Calculated properties

Pt2Cu3 (R-3m) by r²SCAN → calculated band gap 0.00 eV
Zr2Ni2GaSb (I-42d) by SCAN → calculated band gap 0.67 eV
FeSbS (Pmn21) by PBEsol+SOC → calculated band gap 0.00 eV
ordered LiZnAs0.5P0.5 (Cm), [100] axis strained by +2.4%, remaining dimensions unchanged by r2SCANh → calculated band gap 1.82 eV
ordered In0.5Ga0.5As (Cmmm) by WC → calculated band gap 0.00 eV [lab value: In0.5Ga0.5As (alloy, F-43m): band gap = 0.72 eV (polycrystal, 300 K, direct, n = 5e16 to 2.5e18 cm-3, photoconductivity)]
InSiS3 (C2/m) by M06 → calculated band gap 2.37 eV
CdMgZnSSe2 (Cc) by WC → calculated band gap 1.68 eV
W2AuPd3 (Pmm2), ε_[001] = +2.4%, uniaxial by r²SCAN → calculated band gap 0.00 eV
GeClBr (C2/m), external pressure of 2 GPa by HSE → calculated band gap 3.10 eV
AsPO2F6 (P-1) by HSE06+D3(BJ) → calculated band gap 7.37 eV
Cs3Ag2I (P4/mmm) by TASK → calculated band gap 1.78 eV
CaZnGa3 (I-4m2) by HSE12 → calculated band gap 0.00 eV
RbPbSbCl6 (P312), external pressure of 1 GPa by r2SCANh → calculated band gap 3.81 eV
SrPdSb (P-6m2) by TM → calculated band gap 0.00 eV
Zn5Ge (C2/m), on the lattice of Pd5Ge by HSE → calculated band gap 0.00 eV
Ti2SnN (P63/mmc) by r2SCAN+SOC → calculated band gap 0.00 eV